We ran TASK on V_O+N near the a-Al<sub>2</sub>O<sub>3</sub>/ZnO(11-20) interface (0.5 Å from interface 1 on the ZnO side) (remark: one site in one model; one charge is only metastable; the same calculation in HSE06 missed its lab check) and found that its ε(+2/+1) − E<sub>VBM</sub>, ZnO is -0.32 eV and its ε(+1/0) − E<sub>VBM</sub>, ZnO is -0.45 eV.